Simulation summary

Sc6Pd4CuAg [I4/mmm, #139]
functional: PET-MAD-S 1.6 (machine-learned potential)
polycrystalline transverse sound velocity: 2.428 km/s
Debye characteristic temperature from elastic data: 308.2 K

Mg4Sc6HfZr [I4/mmm, #139]
functional: PET-MAD-S 1.6 (machine-learned potential)
polycrystalline transverse sound velocity: 2.571 km/s
Debye characteristic temperature from elastic data: 297.5 K

Rh21Ni2Pt [Immm, #71]
functional: PET-OMat-S (machine-learned potential)
polycrystalline transverse sound velocity: 3.277 km/s
Debye characteristic temperature from elastic data: 451.5 K

Cd3PbTa4O14 [R-3m, #166]
functional: MACE-MPA-0+D3(BJ) (machine-learned potential)
polycrystalline transverse sound velocity: 3.173 km/s
Debye characteristic temperature from elastic data: 444.2 K

ZrTi5Fe4Cu2 [I4/mmm, #139]
functional: PET-OMat-S (machine-learned potential)
polycrystalline transverse sound velocity: 2.791 km/s
Debye characteristic temperature from elastic data: 387.2 K

CsAlSe2 [C2/c, #15]
functional: DFT (PBEsol)
polycrystalline transverse sound velocity: 1.370 km/s
Debye characteristic temperature from elastic data: 141.5 K

Fe3Co3Pt2Ni2 [P4mm, #99]
functional: DFT (PBEsol)
polycrystalline transverse sound velocity: 2.565 km/s
Debye characteristic temperature from elastic data: 377.6 K

Ca2CdSbBi [Cmc2_1, #36]
functional: r2SCAN meta-GGA
polycrystalline transverse sound velocity: 2.017 km/s
Debye characteristic temperature from elastic data: 213.1 K

Ag3Br2Cl3 [Cm, #8]
functional: PET-OMat-S (machine-learned potential)
polycrystalline transverse sound velocity: 1.194 km/s
Debye characteristic temperature from elastic data: 129.9 K

TiSbP3 [Pm, #6]
functional: HSE06 hybrid DFT
polycrystalline transverse sound velocity: 2.725 km/s
Debye characteristic temperature from elastic data: 343.7 K

Zr4AlIn [Amm2]
functional: r2SCAN meta-GGA
polycrystalline transverse sound velocity: 2.870 km/s
Debye characteristic temperature from elastic data: 342.6 K

DyBiV2O8 [I-4m2, #119]
functional: SevenNet-0 (machine-learned potential)
polycrystalline transverse sound velocity: 2.505 km/s
Debye characteristic temperature from elastic data: 345.9 K